Al2GaBAs4 in R3m, neutral aluminum on the arsenic site (next to 1 Al and 3 B), 32-atom cell, from the pure elements by LDA (remark: doubtful: it includes the strain energy of another functional's geometry) => formation enthalpy 1.56 eV
Zn8SSe4Te3 in Pm, neutral zinc vacancy (site 6 of 8), 32-atom cell, from the pure elements by r2SCAN (remark: doubtful) => formation enthalpy 3.14 eV
strontium hexaferrite (Fe12SrO19), neutral oxygen vacancy (site 5 of 5), 64-atom cell, from the pure elements by BEEF-vdW (remark: doubtful: it includes the strain energy of another functional's geometry) => formation enthalpy 2.48 eV
VNb2Ta2N5 in P-6m2, neutral native nitrogen interstitial, 40-atom cell, from the pure elements by SOGGA (remark: doubtful: it includes the strain energy of another functional's geometry) => formation enthalpy 3.36 eV